First-principles data

When lithium nitridoferrate(II) (Immm) is calculated with LDA (remark: doubtful: this method may have relaxed the cell to another structure than the given one), the atomic volume is 11.0 Å³ per atom.

We ran PBEsol on Mg3Zn3SeTe5 (P3m1) and found that its hole conductivity effective mass (directional harmonic mean) is 0.336 m_0.

We ran PET-MAD-S 1.6 (machine-learned potential) on Cs4RbCuSb2 (R-3m) (+2% uniaxial strain along [1-100]) and found that its atomic volume is 43.5 Å³ per atom.

When hexagonal boron nitride is calculated with rSCAN (remark: doubtful), the hole conductivity effective mass (directional harmonic mean) is 1.010 m_0.

We ran r2SCAN+rVV10 on Hf2Ni2AlAs (I-42d) (remark: doubtful: the result may have an error that comes from the set-up or the analysis) and found that its electron band mass is 0.63 m_0.

We ran PBEsol on Zr2Hf2C3N (R-3m) (on the lattice of Zr2Ti2C3N) and found that its calculated energy band gap is 0.00 eV.

We ran HSE06 on MgCdHg4S2Se4 (P1) and found that its calculated minimum direct band gap is 0.841 eV.

We ran r2SCAN on PdFeCl4 (I-4) (spins parallel) and found that its largest local magnetic moment (spin contribution) is 3.575 μ_B.